Within r²SCAN on HSE06 geometries, Mg on Al's site next to Ti on Al's site in wurtzite AlN (P63mc) (charge +1, spin 1/2, about Cs symmetry, nucleus: N with 4 Al at 1.89 to 1.90 Å, 2.9 Å from the atom with the most spin, mean of 2 alike) is found to have a ¹⁴N nuclear quadrupole coupling constant of 0.40 MHz and an integrated spin magnetization in the atom's Voronoi volume of 0.062 electrons.
Within DFT (PBEsol), a monolayer of NbOI2-structured TaOClI with its Cl above and its I below (structural relaxation initialized in a polar state) (remark: the same calculation in r2SCAN+rVV10 missed its lab check; it has no polar well) is found to have a δM along the M–O chain axis of 0.000 Å.
Within r²SCAN+rVV10, La,Ta-codoped polar orthorhombic Hf0.5Zr0.5O2 (Pca2₁) with 6.25% La and 6.25% Ta on the cation sites (epitaxially strained to the (001) plane of the polar phase at 0% biaxial strain, in its own lowest-energy orientation, single Hf14Zr14La2Ta2O64 SQS) (remark: not checked against measurements) is found to have an energy difference from the polar Pca2_1 film, E − E_film(Pca2_1) of 0.0 meV per formula unit.
Within r²SCAN+rVV10, a surface Al atom (bonded to 8 Al, and to C of the adsorbate; 0.3 Å above the adsorbate-free surface's top heavy atom) beside intact adsorbed hexafluorobutadiene on bare Al(111) slab (0.91 nm⁻² coverage) (remark: at best metastable, as a reacted form is lower) is found to have a smallest bonded Al–Al distance of 2.83 Å, a maximum Al–Al bond length of 3.01 Å and a d(Al–C_ads) of 2.10 Å.
Within hybrid DFT (HSE06), a Ga dangling bond (backed by two As and one O) with added F near the interface of Al2O3 on Ga-terminated GaAs(001) (0.5 Å deep in GaAs, measured from interface 2, its cation-terminated (001) bottom face adjoining Al2O3) (remark: one site in one model; the site was built around H, so may be tight; a lower structure may be missing; not checked against measurements) is found to have a F binding energy (positive if bound) relative to interstitial F 8.4 Å into GaAs, Fermi level at the GaAs VBM of 2.11 eV, a binding energy (positive if bound) relative to interstitial F 8.4 Å into the GaAs, Fermi level at mid-gap of GaAs of 2.46 eV and a dissociation energy to interstitial F 8.4 Å inside the GaAs, Fermi level at the bottom of the GaAs conduction band of 1.88 eV.
Within DFT (PBEsol), the band of the O-H stretch of OH bonded to Ga (one mode per cell) at the reacting site before the step O-H* + TiCl4 → O-TiCl3* + HCl on amorphous InGaZnO4 with 6.9 OH per nm² (1.2 nm² cell) (remark: not checked against measurements; one small patch, and a learned potential made the glass; rough, from few k-points) is found to have a per-cell infrared absorption intensity summed over x and y in the surface plane of 14 km/mol.
Rh(acac)(a) → Rh(CH3C(O)CHC(CH2)O)(a) + H(a) over Rh(100) (acac: acetylacetonate) was studied in r²SCAN+rVV10//rev-vdW-DF2 (remark: this method puts whole depositions too far uphill), where its ΔE of reaction with adsorbates at infinite separation equals -0.46 eV.
Within PBE0-D3(BJ) on r²SCAN+rVV10 geometries, the reaction Si-O + HCl → Si-Cl + H-O of one molecule with one Si-O bond in glassy SiO_x at x = 1.5 (Si44O66 structural model) (one typical 1.63 Å bond, attacked Si coordination: 3 O + 1 Si, leaving O coordination: 2 Si, angle at leaving O: 146°) (remark: the glass is a bond-switching model; the attacked bond doesn't fully break) is found to have a computed E_LUMO − E_HOMO at Γ for the TS cell of 4.40 eV and a computed zone-center band gap of the reacted supercell of 4.52 eV.
An F atom (in F5W; bonded to W; F-W 1.87 Å) of the adsorbed product of the step WF6 → WF5* + F* on clean (110)-oriented GaAs surface (0.74 nm⁻² coverage) was studied in PBEsol ΔSCF on r²SCAN+rVV10 geometries (remark: not checked against measurements; the product may have lower forms; less sure, as electrons probably drifted into a level that the hole pulls down), where its F 1s core-electron binding energy shift (ΔCEBE) relative to F bound to W in an isolated WF6 molecule equals -3.97 eV.
Within rev-vdW-DF2, a lone Sb adatom on the Ru(0001)-(1×1)-H surface with H at the fcc sites (remark: not checked against measurements) is found to have an adatom adsorption energy E_ads (gas-phase atom as zero, negative if bound) of -3.400 eV.
Within r²SCAN+rVV10, the etch step ClF3(g) → ClF2 (near the surface, with no covalent bond to it) + F (on 3 Mo), where the ClF2 is held as an anion (ClF3 breaking its Cl-F bond) on 2D MoS2 monolayer with one top S in 16 removed (1.40 nm² supercell) (remark: not checked against measurements; no saddle was found; the barrier from the intact adsorbed state is unknown) is found to have an activation energy Ea referenced to the path's starting point of 0.00 eV.
the gas-phase DEA channel Mn(OH)(CO)3 + e⁻ → Mn(CO)3⁻ + OH was studied in CCSD(T)//ωB97X-D3(BJ) (remark: not checked against measurements; some of this molecule's thresholds have a large triples correction; a ground state's spin is unsure), where its thermochemical threshold Eth(0 K) equals 3.44 eV.